Computed values

BaMg2Al2TiSi2O12 in C2; r2SCAN; energy of formation -3.3 eV per atom
BaCdSiTe₄ in Ama2, #40; r2SCAN+rVV10; energy of formation -0.7 eV per atom
VAl4 in C2/m; r2SCAN; energy of formation -0.2 eV per atom
LiV7O16 in Pm; r2SCAN; energy of formation -2.5 eV per atom
La₂LiO₁₆Sr₆V₃ in Cm, #8; r2SCAN+U; energy of formation -3.1 eV per atom
CsCuHg₂Si₂Te₆ in P1̄, #2; r2SCAN+rVV10; energy of formation -0.3 eV per atom
potassium copper antimonide KCu₂Sb in C2/m, #12; vdW-DF3-opt2; energy of formation -0.1 eV per atom
Ca4Al2As2Se3 in R-3m; r2SCAN; energy of formation -1.6 eV per atom
MnF2 in Fm-3m; r2SCAN+U; energy of formation -2.9 eV per atom [measured: MnF2 (P42/mnm): formation enthalpy -189 kcal/mol (single crystal, 298 K)]
GaO₃Sb in R3̄, #148; r2SCAN; energy of formation -1.7 eV per atom
FGa₅O₉Ti in C2/m, #12; rev-vdW-DF2; energy of formation -2.2 eV per atom
zirconium nickel tin antimonide Zr₂₆Ni₂₇Sn₂₆Sb in F4̄3m, #216; r2SCAN; energy of formation -0.7 eV per atom
AsCd₂Se₂Y in P3̄m1, #164; r2SCANh; energy of formation -1.1 eV per atom
Mn3Rh4PdAgIn3 in P4/nmm; r2SCAN; energy of formation -0.5 eV per atom
pilsenite (Bi₄Te₃); r2SCAN+rVV10; energy of formation -0.2 eV per atom
Cu8HgCd15In7BS32 in P1; r2SCANh; energy of formation -0.7 eV per atom
copper tantalum oxide CuTaO₃ in P2₁/c, #14, NM calculation; r2SCAN+U+rVV10; energy of formation -2.4 eV per atom
scandium monosilicate (Sc₂SiO₅) in P1̄, #2; HSE06; energy of formation -3.4 eV per atom
Zr6GeTa2O18 in P21; r2SCAN; energy of formation -3.4 eV per atom
tantalum tungsten nitride Ta₃₅WN₁₈ in Cm, #8; r2SCAN; energy of formation -1.0 eV per atom
Al₂BrI₂P in I4̄2d, #122; PBE0; energy of formation -0.8 eV per atom
magnesium hafnium nitride MgHf₂N₃ in P3̄m1, #164; r2SCAN; energy of formation -1.7 eV per atom
aluminum rhodium fluoride Al₄RhF₁₅ in R32, #155; r2SCAN; energy of formation -3.4 eV per atom
protactinium tin oxide Pa₂SnO₆ in P1̄, #2; r2SCAN+rVV10; energy of formation -3.3 eV per atom
As₃Ge₂Sn in C2/m, #12; r2SCAN+rVV10; energy of formation -0.1 eV per atom
AlIrO4 in Cmmm; r2SCAN; energy of formation -1.8 eV per atom
thallium hafnium titanium oxide Tl₄HfTiO₁₀ in P2₁/m, #11; HSE06; energy of formation -1.6 eV per atom
HgPt4Te3 in P63/mmc; r2SCAN; energy of formation -0.3 eV per atom
lithium iron chromium oxide Li₂FeCrO₄ in Imma, #74; r2SCAN+U; energy of formation -2.2 eV per atom
thallium aluminum sulfide TlAlS₂ in I4/mcm, #140; r2SCAN; energy of formation -1.0 eV per atom
Cs₂LuS₈Si₂Y in P2₁, #4; r2SCAN; energy of formation -1.6 eV per atom
bismuth trioxide (Bi₂O₃) in P2₁/m, #11; r2SCAN+D4; energy of formation -1.2 eV per atom [measured: Bi2O3 (P21/c): formation enthalpy -573.9 kJ/mol]